Simulation summary

GGA-PBE predicts that orthorhombic Ba2LaCu3O7 ((001) biaxial strain, ε∥ = +3%, ε⊥ = 0) has an energy relative to the unstrained cell of 20.89 meV/atom and a mean in-plane stress, positive in tension of 7.416 GPa.

GGA-PBE gives PbGa (Pm-3m) (remark: doubtful) an energy relative to the I-4m2 structure of -95.20 meV/atom.

DFT-LDA predicts that CsPb2I5 (I4/mcm, no. 140) has a hole mass (harmonic mean over directions) of 0.825 m_e.

GGA-PBE gives ordered ZrSi0.5Ge0.5 (Pmmm, no. 47) (remark: doubtful: it includes the strain energy of another functional's geometry) a formation energy of -0.6 eV/atom.

GW (G0W0@PBE) predicts that AlBN2 (Amm2, no. 38) has a theoretical band gap of 3.7 eV.

GGA-PBEsol gives Zr3Cu2Zn (Fd-3m, no. 227) (P = 9 GPa) a volume of 16 Å³/atom.

GGA-PBEsol gives cubic V3Si (+1% (001) biaxial strain) a density of 5.921 g/cm³, a mean distance to the nearest neighbour of 2.373 Å, a shortest distance from Si to its first shell of neighbours of 2.593 Å, a longest distance from Si to its first shell of neighbours of 2.615 Å and a strain normal to the (001) plane of -1.134 %. Experimentally, unstrained V3Si (Pm-3n) has a density of 5.67 g/cm³ (X-ray).

PET-MAD-S 1.6 (machine-learned potential) gives PbGe2Se3 (P-3m1, no. 164) a volume of 25 Å³/atom.

optB88-vdW predicts that TaTi2VSi4 (Pmm2) (at 4 GPa) has a density of states within about 0.2 eV of the Fermi level of 0.581 states/eV per atom.

GGA-PBE gives Ti2VMoSi8 (C222, no. 21) (shear strain of +6.75% between the [100] and [001] directions) a density of states within about 0.4 eV of the Fermi level of 0.378 states/eV per atom, an energy relative to the unstrained cell of 24.36 meV/atom and a shear stress of 8.357 GPa.

WC predicts that CdZn3S3Se (R3m) (-0.5% uniaxial strain along [0001]) has a theoretical smallest direct gap of 1.346 eV.

GGA-PBE gives GeSi7 (P-43m) (-1% uniaxial strain along [111]) an energy relative to the unstrained cell of 1.150 meV/atom and a uniaxial stress, positive in tension of -1.733 GPa.